Simulation summary

compound; system; theory; remark; estimated outward kinetic energy Ek retained by GeHCl₃Si after ejection by a recoil of 9.963 eV [eV]
hydrogen-terminated Si₀.₅Ge₀.₅ (100)-(2×1) with singly capped dimer atoms, modified by adding 3.3 × 10¹⁴ cm⁻² of HCl; recoil ejection of GeHSiCl3 from the surface, Ge at z_top − 3.46 Å (z_top = highest atom), GeHSiCl₃ kicked as one unit along the outward normal, bonded to the surface via 1 Ge-Ge and 1 Ge-Si, A = 1.22 nm², T = 0 K; r2SCAN molecular dynamics; "not checked against measurements; it's so stretched that it may come apart"; 2.27